First-principles data

Task: estimate the DFT (LDA) result for WCoPt2 in I4/mmm.
Answer: magnetic moment per atom 0.11 μB/atom

Task: estimate the DFT-PBEsol result for MnPd4Cu4 in I4/mmm.
Answer: magnetic moment per atom 0.48 μB/atom

Task: estimate the DFT-PBEsol result for a (1 1 0)-oriented surface of IrCo4 in I4/m (film 7.9 angstroms in thickness).
Answer: magnetic moment per atom 1.37 μB/atom

Q: What does LDA (VWN) give for a nanosheet of Mn2GeI6 in P-31m (2 monolayers) (remark: not the ground state)?
A: The magnetic moment per atom is 1.11 μB/atom.

Task: estimate the DFT (r2SCAN) result for a (11-20)-oriented surface of KRhF6 in R-3m (film 3.8 angstroms in thickness).
Answer: magnetic moment per atom 0.25 μB/atom

Task: estimate the r2SCAN+rVV10 result for a (0 0 1)-oriented surface of GdFeO3-type bismuth manganite (film 10.8 angstroms in thickness).
Answer: magnetic moment per atom 0.80 μB/atom

Task: estimate the hybrid DFT (HSE06) result for a (11-20)-oriented film of Co3Cu (≈7-Å-thick layer, film plane {110} in the underlying cubic frame, outermost Cu exchanged for Ag).
Answer: magnetic moment per atom 1.49 μB/atom

Q: What does HSEsol give for a sheet of GdSI in Pmmn (1 layer)?
A: The magnetic moment per atom is 2.33 μB/atom.

Task: estimate the DFT-PBEsol result for the (11-20) surface of Ru2CoNi in R-3m (6.5 Å film).
Answer: magnetic moment per atom 0.47 μB/atom

Q: What does DFT (LDA) give for Yb2GdIn3 in P-3m1?
A: The magnetic moment per atom is 1.19 μB/atom.

Q: What does HSE12s give for NaCl-type plutonium arsenide?
A: The magnetic moment per atom is 2.50 μB/atom.
Experimentally, it has a saturation moment per atom of 0.335 μB.

Task: estimate the DFT (r2SCAN) result for Cu4PdO8 in F-43m.
Answer: magnetic moment per atom 0.31 μB/atom

Task: estimate the DFT (r2SCAN) result for a (1 0 0)-oriented surface of LiSr2RuO6 in I4/m (film 8.2 angstroms in thickness).
Answer: magnetic moment per atom 0.10 μB/atom

Q: What does DFT (LDA) give for a (1 1 0)-oriented surface of NbVFe2 in P4/mmm (film 3.9 angstroms in thickness) (remark: doubtful)?
A: The magnetic moment per atom is 0.25 μB/atom.

Q: What does rMS-RPBEl give for ErCuGe in P6_3mc?
A: The magnetic moment per atom is 0.94 μB/atom.

Q: What does hybrid DFT (HSE06) give for a (0 0 1)-oriented surface of perovskite sodium iron trifluoride (film 8.1 angstroms in thickness)?
A: The magnetic moment per atom is 0.80 μB/atom.